When an unsupported 4-cation-layer ZrO2 (100) slab cleaved from the antipolar Pbca phase (orientation given in the axes of a 10.1 × 5.3 × 5.1 Å cell, both faces clean) is calculated with r2SCAN+rVV10 (remark: not checked against measurements), the spacing between cation layers 1 and 2 (counted from the surface, mean of both faces) is 2.270 Å and the spacing between cation layers 2 and 3 (counted from the surface, mean of both faces) is 2.721 Å. When a slab model of the orthorhombic Pca21 Hf0.5Zr0.5O2 (100) surface (free-standing, 6 cation layers) (polarization along the c axis, alternating Hf/Zr layers, coverage of 1 HCl per 26 Å² on each surface) is calculated with r2SCAN+rVV10 (remark: not checked against measurements), the spacing between cation layers 1 and 2 (counted from the polarization's positive face) is 2.640 Å, the spacing between cation layers 2 and 3 (counted from the polarization's positive face) is 2.635 Å, the spacing between cation layers 3 and 4 (counted from the polarization's positive face) is 2.632 Å, the spacing between cation layers 4 and 5 (counted from the polarization's positive face) is 2.636 Å and the spacing between cation layers 5 and 6 (counted from the polarization's positive face) is 2.639 Å. We ran r2SCAN+rVV10 on a free-standing (100) film of 10 cation layers cut from tetragonal (P42/nmc) HfO2 (indexed on a 3.6 × 3.6 × 5.2 Å cell, bare) (remark: not checked against measurements; it may have no barrier to the lower form; only metastable) and found that its spacing between cation layers 1 and 2 (counted from the surface, mean of both faces) is 1.507 Å, its spacing between cation layers 2 and 3 (counted from the surface, mean of both faces) is 1.941 Å, its spacing between cation layers 3 and 4 (counted from the surface, mean of both faces) is 1.743 Å, its spacing between cation layers 4 and 5 (counted from the surface, mean of both faces) is 1.800 Å and its spacing between cation layers 5 and 6 (counted from the surface, mean of both faces) is 1.780 Å.